When In₄Ga₃P₅As₂ in R3m is calculated with r2SCAN meta-GGA, the density of states N(E) averaged over approximately E_F ± 0.4 eV is 0.412 states/eV per atom.